Computed values

RPBE gives P at the Cu/TiN coincidence phase boundary with (111) planes facing each other and N-terminated TiN (A = 0.66 nm² per solute, coincidence lattice of 4:3 surface meshes, azimuthal rotation 30°, TiN strained by -2.4% and -2.4%) (remark: the same calculation in r2SCAN missed its lab check; an idealized interface, with no sites tried inside the TiN) an effect of solute on work of separation, per solute atom, Rice-Wang (positive = cohesion-enhancing, negative = embrittling), Cu-side fracture surface carrying the solute of -0.55 eV.

rev-vdW-DF2 gives WSi2(0 0 1) (space group I4/mmm) (outer planes as cut: Si/W/Si/Si at depths of 0.0/1.3/2.6/3.9 Å, axes: 3.2 × 3.2 × 7.9 Å) (remark: not checked against measurements) a workfunction of 4.69 eV. Measurements on WSi2 (I4/mmm) find a work function of 4.62 eV.

r²SCAN+rVV10 predicts that one Kr atom in low-density a-SiO2 (guest at the saddle point in one glass model's migration bottleneck, inside a ring with 8 Si and 8 O members, centred 2.36 Å from the nearest atom before gas insertion, tightest contact Kr to O 2.78 Å) (remark: the glass is a bond-switching model) has a highest harmonic vibrational wavenumber of the guest in the rigid glass of 170 cm⁻¹ and a 2nd highest harmonic vibrational wavenumber of the guest in the rigid glass of 90 cm⁻¹.

HISS predicts that vacant O site near the boundary between SiO2 and GaN(1-100) (at a depth of 2.2 Å in amorphous SiO2 from interface 2, 2-fold coordinated by Si) (remark: one site in one model; a metastable level in HSE06; the same calculation in HSE06 missed its lab check) has a +2/+1 trap level above the GaN valence band edge of 1.31 eV and a +1/0 trap level above the GaN valence band edge of 1.34 eV.

RPBE//rev-vdW-DF2 predicts that the dissociation of adsorbed Al(C2H5)3Cl into adsorbed Al(C2H5)3 and Cl on the Al/Sc-terminated Al3Sc(111) surface (remark: this method puts whole depositions too far uphill) has an energy of reaction with all species adsorbed separately of -0.20 eV.

r²SCAN ΔSCF on r²SCAN+rVV10 geometries gives a surface Hf atom (bonded to 6 O, and to N of the adsorbate; 1.5 Å below the adsorbate-free surface's top heavy atom) beside intact adsorbed ZrCp(NMe2)3 on surface-hydroxylated m-HfO2(-111) (2.3 OH_t and 2.3 OH_br per nm²) (coverage 0.76 × 10¹⁴ cm⁻²) (remark: its lab check passed, but had no case like this; its calibration, in a metal, may not carry over; less sure for a transition metal in a compound) an EB(Hf 4f7/2) (adsorbate-free surface E_vac = 0, calibrated to one experimental line) of 21.42 eV.

rev-vdW-DF2 predicts that Br loss from SiBr2I* to give SiBrI* and Br* on Si-terminated C49-TiSi2(021) (a axis shortest, b axis longest) (remark: this method missed its lab check; the surface itself rearranges; a bond is so stretched that an adsorbate may be little more than its pieces; the barrier may be far too high, as the path may not begin at the reactant's lowest pose) has an Ea from the adsorbed reactant of 0.70 eV.

PBE0-D3(BJ)//ωB97X-D3(BJ) gives the gas-phase ion-pair formation e⁻ + GaF3(SMe2) → GaF3⁻ + Me2S⁺ + e⁻ (remark: not checked against measurements) a thermodynamic threshold energy at 0 K of 7.93 eV.

PBEsol predicts that the polar Pca2₁ phase of Hf0.5Zr0.5O2 with 6.25 cat.% Gd and compensating vacancies on 1.56% of O sites (epitaxially strained to the (111) plane of the polar phase at -3% biaxial strain, in its own lowest-energy orientation, single Hf15Zr15Gd2O63 SQS) (remark: not checked against measurements) has a pseudocubic short-axis length of 5.018 Å, a bpc (apc ≤ bpc ≤ cpc) of 5.054 Å and a longest pseudocubic axis of 5.186 Å.

harmonic transition-state theory on r²SCAN+rVV10//rev-vdW-DF2 predicts that the reaction CNH* → NH* + C* on Rh(111) (remark: the same calculation in rev-vdW-DF2 missed its lab check on barriers; the slab's lower magnetic state isn't used) has a log10 k_fwd (s⁻¹) at 200 °C of -2.5, a log10 k_fwd (s⁻¹) at 300 °C of 0.0, a log10 k_fwd (s⁻¹) at 400 °C of 1.7 and a log10 of the reverse rate constant in s⁻¹ at 300 °C, per site at unit coverages of -3.1.

PBE0-D4//rev-vdW-DF2 gives the sublimation 1/2 Ga2(mmp)2Cl4(s) → GaC5Cl2H11O2(g) (molecular crystal, space group P21/c, 2 formula units per primitive cell) (remark: the same calculation in rev-vdW-DF2 missed its lab check on differences between like compounds) an electronic sublimation energy (no vibrational corrections) of 152.1 kJ mol⁻¹ and a sublimation enthalpy ΔH_sub at 298 K of 146.3 kJ mol⁻¹.

r²SCAN ΔSCF gives an O atom (neighbours Ga at 1.86 Å (which has 4 O), In at 2.15 Å (6 O), In at 2.16 Å (5 O); 2.57 Å from the defect) at interstitial H (charge -1; as H on metal; nearest metals Zn at 1.7 Å, Ga at 1.7 Å, Ga at 3.1 Å, In at 3.4 Å and In at 3.4 Å) in amorphous InGaZnO4 (remark: not checked against measurements; a learned potential made the glass; usually not the lowest form at this charge; includes a lasting rearrangement of the glass; without the cell's charged background, about 0.2 eV higher per unit of positive charge) an oxygen 1s core-level binding energy minus its mean value in the film without defects of -0.40 eV.